crystal  case  method  remark  result
a (100) superlattice of rutile TiO2 and HfO2  3 and 1 cation planes in turn, stress-free, space group P2, the ideal rutile cell's axes  DFT (LDA)  the same calculation in r2SCAN+rVV10 missed its lab check; the cell is polar, so this may be a frozen ferroelectric's response; undoped rutile TiO2 comes out much too soft  soft-mode frequency ω_s in the a direction 155 cm^-1; soft-mode frequency (E ∥ b) 155 cm^-1; c-axis soft-mode frequency 82 cm^-1; Δε_soft/ε_ion along a 0.34; Δε_soft/ε_ion along b 0.35; relative contribution of the soft mode to the lattice dielectric constant along c 0.43
wurtzite-structure AlN with 6.25% cation-site occupancy by zirconium and 2.08% charge-compensating metal-site vacancies  (0001) growth plane, +3% biaxial strain, disorder represented by a single quasi-random Al44Zr3N48 supercell  DFT (LDA)  not checked against measurements  v_L along c at constant D 9.22 km/s